Computed values

We ran DFT (r2SCAN) on wurtzite-type AlN with scandium substituted on 33.3% of the cation sites ((0001) film at -3% biaxial strain, one quasi-random Al32Sc16N48 cell) (remark: not checked against measurements) and found that its static dielectric constant in the c-plane, strain-clamped is 9.21 and its static dielectric constant along c at fixed strain is 11.19. We ran ωB97M-V without VV10//ωB97X-D3(BJ) on gaseous Zn(OtBu)2 (name: bis(tert-butoxo)zinc) and found that its μ_tot is 1.47 D. We ran HSE06 on r2SCAN geometries on an In atom (neighbours O at 2.11, 2.12, 2.14 and 2.16 Å; nearest metal Zn at 2.84 Å; 1.92 Å from the defect) with the most spin in its sphere at an O vacancy (charge +1; the missing O was bonded to 3 In and 1 Zn; nearest metals In at 1.9 Å, Zn at 2.2 Å, In at 2.3 Å, In at 2.4 Å and Ga at 3.3 Å) in amorphous mixed oxide of indium, gallium and zinc in the atomic proportions 2:1:1 (remark: a learned potential made the glass; this form is never the stable one in HSE06) and found that its s-orbital spin population in the atom's PAW sphere is 0.106 electrons, its p contribution to the atom's net spin in its projector augmented-wave (PAW) sphere is 0.071 electrons and its d component of the site-projected spin magnetisation (PAW sphere) is 0.010 electrons. We ran ωB97M-V//ωB97X-D3(BJ) on the gas-phase dissociation Ir(dmae)⁻ → Ir⁻ + dmae (dmae: 2-dimethylaminoethoxo) (remark: not checked against measurements; a ground state's spin is unsure) and found that its dissociation energy at 0 K is 2.53 eV. We ran hybrid DFT (HSE06) on ZrO2:Ag (6.25 cat%) in the monoclinic P21/c phase with compensating V_O on 4.69% of sites (stress-free, one quasi-random Zr30Ag2O61 cell) (remark: not checked against measurements) and found that its min(a_pc, b_pc, c_pc) is 5.156 Å, its intermediate pseudocubic lattice constant is 5.200 Å and its pseudocubic long-axis length is 5.335 Å. We ran r2SCAN + T-matrix and Boltzmann transport on interstitial P in 3C-SiC (F-43m) (charge +5, no free-carrier scattering) (remark: this method missed its lab check on dopants that give free carriers; the defect's scattering is probably a little low; may not be converged in the phonon mesh; rough, as it's largely extrapolated to long waves) and found that its k_L (300 K, defect conc. 1e21 cm⁻³) is 117 W/m·K. When initially bare Mo(110), after adsorbing 10.7 N per nm² (0.84 nm² cell) is calculated with r2SCAN+rVV10 (remark: a rebuilt layer, which a real surface needn't reach), the mean Bader charge before the modification, lifted surface Mo bonded to 3 N of the added atoms is -0.07 e, the mean Bader charge after the modification, lifted surface Mo bonded to 3 N of the added atoms is 1.42 e, the mean length before the modification step of the back bonds to molybdenum that remain intact, at a lifted surface molybdenum atom bonded to 3 of the added nitrogen atoms is 2.723 Å and the mean Mo–Mo back-bond length after modification (intact bonds, lifted surface Mo bound to 3 added N) is 2.726 Å. When the carbon-depositing step CCHCHCHCC* → CCHCHCHC* + C* on the (111) face of rhodium is calculated with harmonic transition-state theory on optB88-vdW//rev-vdW-DF2 (remark: the same calculation in rev-vdW-DF2 missed its lab check on barriers), the log₁₀ of the forward rate constant k_f (s⁻¹) at 200 °C is 3.7, the log₁₀ of the forward rate constant k_f (s⁻¹) at 300 °C is 5.3, the log₁₀ of the forward rate constant k_f (s⁻¹) at 400 °C is 6.4 and the 300 °C reverse rate constant per site at unit coverages, log10(k/s⁻¹) is 2.5. When the CH3Cl adsorbate on the Al/Ni-terminated NiAl(110) facet is calculated with RPBE//rev-vdW-DF2 (remark: the same calculation in rev-vdW-DF2 missed its lab check), the adsorbate binding energy (negative = attractive) is 0.10 eV and the formation energy relative to CH4(g), HCl(g) and H2(g) is 1.04 eV. When gaseous AsBr2 (name: arsenic dibromide) is calculated with r2SCAN-D4//ωB97X-D3(BJ) (remark: not checked against measurements), the vertical IE is 8.46 eV, the first adiabatic ionization energy is 8.40 eV and the vertical electron affinity EA_v is 1.54 eV. When a surface O atom (bonded to Si, and to Hf of the adsorbate; 0.3 Å below the adsorbate-free surface's top heavy atom) beside the adsorbed product of the step O-Hf(OMe)3* → O-HfH(OMe)2* + H2C=O (earlier: Hf(OMe)4 monomer binds at O-H and loses OMe as MeOH) on SiO2(101) (α-cristobalite, single SiOH: 4.9 nm⁻²) (coverage 0.61 per nm²) is calculated with r2SCAN ΔSCF on r2SCAN+rVV10 geometries (remark: its lab check passed, but had no case like this; the product may have lower forms), the oxygen 1s ionisation energy referred to the adsorbate-free surface's vacuum level after calibration against a single measured line is 537.16 eV, the O 1s relative binding energy (substrate line set to zero) is -0.81 eV, the initial-state component of the O 1s binding energy shift with respect to the substrate line is -0.28 eV and the final-state (screening) contribution to the O 1s binding energy shift from the substrate line is -0.53 eV. When the reaction HfCpCl3 → Hf(C5H5)Cl2* + Cl* (HfCpCl3 = trichloro(cyclopentadienyl)hafnium) on clean Cu(111) surface (0.88 nm² cell, gas at 10 Pa) is calculated with transition-state theory on optB88-vdW//r2SCAN+rVV10 (remark: r2SCAN+rVV10 missed its lab check on sticking probabilities), the activation energy for reaction out of the adsorbed state from the Arrhenius equation at 250 °C is 0.09 eV, the lg(k/s⁻¹) for the reaction starting from the adsorbed state, 250 °C is 11.7, the common logarithm of the rate coefficient for the reverse process (per second) at 250 °C is 10.7 and the log10 of the forward rate per site in s⁻¹ at 250 °C, ignoring the reverse reaction is 3.8. When an isolated pair of neutral Na and Zn atoms (lowest electronic state found, head-on collision, by centre-of-mass energy) is calculated with scalar-relativistic LDA (remark: not checked against measurements), the distance of closest approach r_0 at E = 1000 eV is 0.4318 Å and the distance of closest approach r_0 at E = 3000 eV is 0.2848 Å. We ran HSE06 on r2SCAN+rVV10 geometries on Sc_Ga + Sc_Ga defect pair at the 180° domain wall parallel to (10-10) in hexagonal wurtzite GaN (the zigzag inversion boundary IDB*, charge 0, defect at (0.333, 0.667, 0) and (-0.667, -0.333, 0) of the non-polar parent's cell, one defect per 99 Å² of wall) (remark: not checked against measurements) and found that its E_b to the domain wall (positive if attractive) is 0.107 eV and its magnitude of ΔE between the domains on either side of the wall is 0.000 eV. When a pair of neutral Tc and Ir atoms in vacuum (lowest electronic state found, relative to the separate atoms) is calculated with scalar-relativistic ωB97M-V (remark: not checked against measurements), the interaction energy at a separation of 0.8 Å is 673.1 eV, the interaction energy at a separation of 0.9 Å is 396.6 eV and the interaction energy at a separation of 1 Å is 236.6 eV. When wurtzite-type GaN with indium substituted on 33.3% of the cation sites ((0001) film at +2% biaxial strain, one quasi-random Ga32In16N48 cell) is calculated with DFT-LDA (remark: not checked against measurements), the lattice parameter a is 3.333 Å and the unit-cell edge c is 5.248 Å. We ran r2SCAN+rVV10 on the etch step CHF3(g) → CHF2 (on 1 Ir) + F (on 1 Ir) (CHF3 breaking its C-F bond) on clean Ir(111) surface (1.02 nm² cell) (remark: a structure isn't fully relaxed) and found that its fluorine-carbon distance in the transition-state geometry, for the bond that breaks is 2.13 Å and its lower bound on the imaginary frequency of the transition state is 467 cm⁻¹. We ran scalar-relativistic Hartree-Fock on a pair of neutral Ni and Pt atoms in vacuum (lowest electronic state found, relative to the separate atoms) (remark: not checked against measurements) and found that its interaction energy at a separation of 0.35 Å is 7709.9 eV, its interaction energy at a separation of 0.4 Å is 5220.2 eV, its interaction energy at a separation of 0.45 Å is 3663.7 eV, its interaction energy at a separation of 0.5 Å is 2637.9 eV, its interaction energy at a separation of 0.6 Å is 1401.5 eV and its interaction energy at a separation of 0.7 Å is 760.0 eV. We ran RPBE//rev-vdW-DF2 on the NH adsorbate layer on the Si termination of C49-TiSi2(021) (axis convention a < c < b) (1.36 nm² cell) (remark: not checked against measurements; the surface itself rearranges; lies above a mixture of thinner and denser layers in rev-vdW-DF2) and found that its average formation energy per adsorbate at a coverage of 9.6 nm⁻², relative to gas-phase NH3 and H2 is -0.06 eV and its average formation energy per adsorbate at a coverage of 11.1 nm⁻², relative to gas-phase NH3 and H2 is 0.00 eV. When a parallel bilayer of boron phosphide on MoS2 in AbA Bc stacking (sites lettered from the bottom, anions in capitals, strained to a common lattice) is calculated with optB86b-vdW (remark: not checked against measurements), the energy of the valence band top measured from the vacuum level above is -5.270 eV and the CBM energy referenced to the top-surface vacuum level is -4.435 eV. When gaseous SiF3(SH)⁺ (doublet, cation of: trifluoro(sulfanyl)silane) is calculated with ωB97X-D3(BJ), the ZPE is 0.511 eV, the lowest vibrational frequency in the harmonic approximation is 108 cm⁻¹ and the highest vibrational frequency in the harmonic approximation is 2655 cm⁻¹. When the reaction N-H* + HfCp2Cl2 → N-Hf(C5H5)2Cl* + HCl (HfCp2Cl2 = dichlorobis(cyclopentadienyl)hafnium) at a full inhibitor layer of acetylacetone (enol) (bound by Hacac + NH2* → C5H7O2* + NH3; 3.4 per nm²), less one molecule per cell, on non-crystalline Si3N4 with 4.3 surface NH2 and 4.3 surface NH per square nanometer (1.16 nm² cell, gas at 10 Pa) is calculated with transition-state theory on HSE06-D3(BJ)//r2SCAN+rVV10 (remark: not checked against measurements; from a constrained structure, not a true saddle; its edge-sharing tetrahedra may be unusually reactive; one patch of a glass that a learned potential made; the products lie above the transition state; the slab has a lower form; with estimated vibrations), the lg(r_net / s⁻¹) per site, competing pathways excluded, T = 150 °C is -24.3, the lg(r_net / s⁻¹) per site, competing pathways excluded, T = 250 °C is -19.9 and the lg(r_net / s⁻¹) per site, competing pathways excluded, T = 350 °C is -17.1. We ran transition-state theory with Eckart tunneling on r2SCAN-D4//ωB97X-D3(BJ) on the gas-phase reaction Hf(CH3O)(MeCp)2(CH3) + Si(OH)(NH2)3 → Hf(OSi(NH2)3)(CH3O)(MeCp)2 + CH4 (second reactant: a molecular model of a silanol on nitride; surface modeled: silicon nitride) (remark: not checked against measurements) and found that its log10 k_HPL at 100 °C (k in cm³/molecule/s) is -20.3, its log10 k_HPL at 200 °C (k in cm³/molecule/s) is -19.7, its log10 k_HPL at 300 °C (k in cm³/molecule/s) is -19.4 and its log10 k_HPL at 400 °C (k in cm³/molecule/s) is -19.1. When the band of the Ge-H stretch of GeH bonded to two Ge and Si (mixed with the Ge-H stretch of GeH bonded to Ge and two Si; one mode per cell) on Si0.5Ge0.5(100), with OH on each dimer's Si and H on its Ge, on alternate sides of the row (1.2 nm² cell) is calculated with r2SCAN+rVV10 (remark: one random arrangement of the alloy), the ⟨d⟩ of the stretching bonds is 1.543 Å, the axial component of the bond's Cartesian interatomic force constant is 14.8 eV/Å² and the portion of the band attributable to the stated motion is 55 %.